HSE06 on r²SCAN geometries predicts that an O atom (bonded to 2 Ga and 1 Zn; 3.87 Å from the defect) at interstitial H (charge -1; as H on metal; nearest metals Zn at 1.7 Å, Zn at 1.7 Å, Ga at 2.8 Å, Zn at 3.4 Å and Ga at 3.5 Å) in amorphous InGaZnO4 (remark: such values missed their lab check; a learned potential made the glass; usually not the lowest form at this charge; includes a lasting rearrangement of the glass) has a quadrupole coupling C_Q of ¹⁷O of 5.23 MHz.